tetragonal Ti$_{2}$N (dititanium nitride) (P4$_{2}$/mnm), Pt$_{Ti}$ by r2SCAN meta-GGA → atomic magnetic moment of platinum 0.0 Bohr magnetons, relaxation volume 1.6 Å^3, shortest Pt-N interatomic distance 2.12 Å, shortest Pt-Ti interatomic distance 2.70 Å
tetragonal MoSi$_{2}$ (moly disilicide) (I4/mmm), Pt$_{i}$ migration by r2SCAN meta-GGA → m_Pt at the TS 0.0 Bohr magnetons, saddle-point relaxation volume 32.0 Å^3, d$_{min}$(Pt-Si) at the TS 2.26 Å, d$_{min}$(Pt-Mo) at the TS 2.59 Å